Calculations on trigonal GeSiCSn [#156] with PET-OMat-S (machine-learned potential) yield a formation energy of 0.4 eV per atom.
Calculations on monoclinic Zr₆HfCN₆ [#8] ((100) biaxial strain, ε = -1.5%) with PET-MAD-S 1.6 (machine-learned potential) yield an energy relative to the unstrained cell of 8.747 meV/atom and a mean in-plane stress, positive in tension of -7.848 GPa.
With DFT (PBEsol), we obtain for rhombohedral Mn₂NiAuSb₂ (manganese nickel gold antimonide) [#160] a volume of 19 Å³ per atom.
With PBEsol+D3(BJ), we obtain for hexagonal ordered AlSe₀.₅S₀.₅ [#187] ((0001) biaxial strain, ε = +4.5%) a hole mass (harmonic mean over directions) of 0.372 m_e, an energy relative to the unstrained cell of 31.74 meV/atom and a mean in-plane stress, positive in tension of 4.920 GPa.